First-principles data

DFT-LDA gives HfMnAu4 (No. 12) a density of states within about 0.2 eV of the Fermi energy of 0.407 states/eV per atom, a spin polarization ratio near the Fermi energy of 26.24 % and a maximum atom-resolved spin moment of 3.863 μB. SevenNet-0+D3(BJ) (machine-learned potential) gives AgAuBr4 (No. 15) a volume of 27.3 A^3/atom. DFT-LDA gives MgSrZnN2 (I4mm) a ΔHf of -0.73 eV per atom. HLE16 predicts that Sr2HfS4 (No. 139) has a hole conductivity effective mass (directional harmonic mean) of 1.099 mₑ and a median of the energy distribution of optical transitions of 5.314 eV. HSE06 hybrid DFT predicts that Ti6N (No. 162) ((0001) biaxial strain, ε = +0.5%) has a density of states within about 0.2 eV of the Fermi energy of 0.440 states/eV per atom, a strain-induced change in total energy of 0.776 meV/atom and a mean biaxial stress (tension positive) of 1.612 GPa. DFT (PBEsol) gives CaLaIr (No. 107) (at the lattice parameters of CaLaNi) a 300 K lattice-scattering resistivity in the basal plane of 23.42 μΩ cm, a phonon resistivity ρph parallel to c at T = 300 K of 121.2 μΩ cm, a λep of 0.253 and an electronic mean free path ℓ at 300 K of 11.56 nm. MS1 gives half-Heusler TaFeSb a volume of 17.0 A^3/atom. DFT (PBEsol) gives Mg3Hf4Zr2 (P-1) a volume of 22.2 A^3/atom. DFT-LDA gives AlGaSSe2 (Cc) (remark: doubtful) a CBM effective mass of 0.26 mₑ. HSE06 hybrid DFT predicts that Ca4BiTe2Br (No. 139) (external pressure of 1.5 GPa) has a lowest zone-center optical phonon frequency (negative if imaginary) of 50.81 1/cm. GFN1-xTB (tight binding) gives In2Ga2P3As (No. 115) (remark: without LO-TO splitting) a top zone-centre optical mode of 352 1/cm. DFT-LDA predicts that Mg3NiO4 (No. 221) (under uniaxial strain of -3% in the [110] direction) has a maximum atom-resolved spin moment of 1.072 μB. HSE06 hybrid DFT predicts that WNiSi2 (Cm) (remark: doubtful: it includes the strain energy of another functional's geometry) has a ΔHf of -0.16 eV per atom. HISS gives LaRu2SiAs (No. 107) ((001) biaxial strain, ε = +0.5%) a density of states within about 0.2 eV of the Fermi energy of 0.305 states/eV per atom, a strain-induced change in total energy of 0.967 meV/atom and a mean biaxial stress (tension positive) of 1.768 GPa. DFT (PBEsol) predicts that BaGa3Sn (No. 107) has a density of states within about 0.2 eV of the Fermi energy of 0.261 states/eV per atom. MGGAC gives CsZn4P2As (No. 123) (at the lattice parameters of CsCd4P2As) a density of states within about 0.2 eV of the Fermi energy of 0.108 states/eV per atom.